Computed values

InSe4Ta2 (Imm2, orthorhombic) was studied in r2SCAN+rVV10, where its plasma frequency along a equals 2.42 eV, its plasma frequency along b equals 0.46 eV, its plasma frequency along c equals 2.81 eV and its highest plasma frequency of any direction equals 2.81 eV. Within r2SCAN+rVV10, SrBi2 (P21/m) is found to have a plasma frequency along a of 2.20 eV, a plasma frequency along b of 2.72 eV, a plasma frequency along c of 1.42 eV and a highest plasma frequency of any direction of 2.72 eV. AuBi2 (I4/mmm, tetragonal) was studied in r2SCAN+rVV10, where its plasma frequency along a equals 7.97 eV, its plasma frequency along b equals 7.97 eV, its plasma frequency along c equals 6.65 eV and its highest plasma frequency of any direction equals 7.97 eV. Within r2SCAN+rVV10, NaCl-type SY is found to have a plasma frequency along a of 6.99 eV, a plasma frequency along b of 6.99 eV, a plasma frequency along c of 6.99 eV and a highest plasma frequency of any direction of 6.99 eV. Within r2SCAN+rVV10, Ag2Zn3 (C2/m, monoclinic) is found to have a plasma frequency along a of 7.90 eV, a plasma frequency along b of 8.37 eV, a plasma frequency along c of 7.66 eV and a highest plasma frequency of any direction of 8.37 eV. Nb3P2 (Pnma, orthorhombic) was studied in r2SCAN+rVV10, where its plasma frequency along a equals 3.01 eV, its plasma frequency along b equals 3.08 eV, its plasma frequency along c equals 2.98 eV and its highest plasma frequency of any direction equals 3.08 eV. Within DFT-r2SCAN, LaTe3 (Cmcm, orthorhombic) is found to have a plasma frequency along a of 6.93 eV, a plasma frequency along b of 0.43 eV and a plasma frequency along c of 6.99 eV. BaBi3K2O9 (P-3m1, trigonal) was studied in r2SCAN+rVV10, where its plasma frequency along a equals 3.56 eV, its plasma frequency along b equals 3.56 eV, its plasma frequency along c equals 3.08 eV and its highest plasma frequency of any direction equals 3.56 eV. Co3Sc2Ta (P-3m1, trigonal) was studied in r2SCAN+rVV10, where its plasma frequency along a equals 3.68 eV, its plasma frequency along b equals 3.68 eV, its plasma frequency along c equals 3.80 eV and its highest plasma frequency of any direction equals 3.80 eV. TeZr (P-6m2, hexagonal) was studied in r2SCAN+rVV10, where its plasma frequency along a equals 0.92 eV, its plasma frequency along b equals 0.92 eV, its plasma frequency along c equals 1.15 eV and its highest plasma frequency of any direction equals 1.15 eV. Bi2Te3-type In2Te3 was studied in r2SCAN+rVV10, where its plasma frequency along a equals 2.07 eV, its plasma frequency along b equals 2.07 eV, its plasma frequency along c equals 2.95 eV and its highest plasma frequency of any direction equals 2.95 eV. LiLu2Te3 (Immm, orthorhombic) was studied in r2SCAN+rVV10, where its plasma frequency along a equals 3.81 eV, its plasma frequency along b equals 3.70 eV, its plasma frequency along c equals 2.93 eV and its highest plasma frequency of any direction equals 3.81 eV. Sb3Te2 (R-3m, rhombohedral) was studied in r2SCAN+rVV10, where its plasma frequency along a equals 5.22 eV, its plasma frequency along b equals 5.22 eV, its plasma frequency along c equals 4.59 eV and its highest plasma frequency of any direction equals 5.22 eV. Within r2SCAN+rVV10, KN4Sr (I4_1/amd, tetragonal) is found to have a plasma frequency along a of 1.71 eV, a plasma frequency along b of 1.71 eV, a plasma frequency along c of 1.96 eV and a highest plasma frequency of any direction of 1.96 eV. BiIn2Te3 (Immm) was studied in r2SCAN+rVV10, where its plasma frequency along a equals 3.81 eV, its plasma frequency along b equals 4.78 eV, its plasma frequency along c equals 4.01 eV and its highest plasma frequency of any direction equals 4.78 eV. Ba2Pd2Sn (Immm, orthorhombic) was studied in r2SCAN+rVV10, where its plasma frequency along a equals 4.89 eV, its plasma frequency along b equals 3.72 eV, its plasma frequency along c equals 1.64 eV and its highest plasma frequency of any direction equals 4.89 eV. Within r2SCAN+rVV10, Ta2TeSe2 (P21/m) is found to have a plasma frequency along a of 1.16 eV, a plasma frequency along b of 2.28 eV, a plasma frequency along c of 1.21 eV and a highest plasma frequency of any direction of 2.28 eV. Within r2SCAN+rVV10, CdTl (P4/nmm, tetragonal) is found to have a plasma frequency along a of 8.05 eV, a plasma frequency along b of 8.05 eV, a plasma frequency along c of 6.80 eV and a highest plasma frequency of any direction of 8.05 eV. Within r2SCAN+rVV10, Ba2Ti5O9 (P4/mmm) is found to have a plasma frequency along a of 1.48 eV, a plasma frequency along b of 1.48 eV, a plasma frequency along c of 1.05 eV and a highest plasma frequency of any direction of 1.48 eV. Co2Ge2Sr (I4/mmm, tetragonal) was studied in r2SCAN+rVV10, where its plasma frequency along a equals 2.99 eV, its plasma frequency along b equals 2.99 eV, its plasma frequency along c equals 4.02 eV and its highest plasma frequency of any direction equals 4.02 eV. Cs2Pd2Sn (R-3m, rhombohedral) was studied in r2SCAN+rVV10, where its plasma frequency along a equals 4.27 eV, its plasma frequency along b equals 4.27 eV, its plasma frequency along c equals 1.05 eV and its highest plasma frequency of any direction equals 4.27 eV. Within r2SCAN+rVV10, Ca4GaSi3 (Pmm2, orthorhombic) is found to have a plasma frequency along a of 2.60 eV, a plasma frequency along b of 3.35 eV, a plasma frequency along c of 0.66 eV and a highest plasma frequency of any direction of 3.35 eV. O5PTe (Pnma, orthorhombic) was studied in DFT-r2SCAN, where its plasma frequency along a equals 3.80 eV, its plasma frequency along b equals 2.03 eV and its plasma frequency along c equals 0.36 eV. AuITe2 (Pmma, orthorhombic) was studied in r2SCAN+rVV10, where its plasma frequency along a equals 0.58 eV, its plasma frequency along b equals 1.35 eV, its plasma frequency along c equals 0.79 eV and its highest plasma frequency of any direction equals 1.35 eV. AuBaZn (P6_3/mmc, hexagonal) was studied in DFT-r2SCAN, where its plasma frequency along a equals 4.97 eV, its plasma frequency along b equals 4.97 eV and its plasma frequency along c equals 4.45 eV. Nb2PdTe6 (C2/m, monoclinic) was studied in r2SCAN+rVV10, where its plasma frequency along a equals 0.81 eV, its plasma frequency along b equals 2.88 eV, its plasma frequency along c equals 1.20 eV and its highest plasma frequency of any direction equals 2.88 eV. Nb3S3Se (P2_1/m, monoclinic) was studied in r2SCAN+rVV10, where its plasma frequency along a equals 0.86 eV, its plasma frequency along b equals 2.88 eV, its plasma frequency along c equals 0.80 eV and its highest plasma frequency of any direction equals 2.88 eV. C15 HfW2 was studied in r2SCAN+rVV10, where its plasma frequency along a equals 4.71 eV, its plasma frequency along b equals 4.71 eV, its plasma frequency along c equals 4.71 eV and its highest plasma frequency of any direction equals 4.71 eV. Within r2SCAN+rVV10, Cu3GeSe4 (I-42m, tetragonal) is found to have a plasma frequency along a of 3.08 eV, a plasma frequency along b of 3.08 eV, a plasma frequency along c of 3.01 eV and a highest plasma frequency of any direction of 3.08 eV. Within r2SCAN+rVV10, Bi3Se2Te2 (C2/m, monoclinic) is found to have a plasma frequency along a of 3.99 eV, a plasma frequency along b of 3.51 eV, a plasma frequency along c of 3.79 eV and a highest plasma frequency of any direction of 5.13 eV. Within r2SCAN+rVV10, As4TeY5 (Immm, orthorhombic) is found to have a plasma frequency along a of 3.30 eV, a plasma frequency along b of 3.59 eV, a plasma frequency along c of 2.71 eV and a highest plasma frequency of any direction of 3.59 eV. Within DFT-r2SCAN, Ba2BiO4 (I4/mmm, tetragonal) is found to have a plasma frequency along a of 3.43 eV, a plasma frequency along b of 3.43 eV and a plasma frequency along c of 0.15 eV.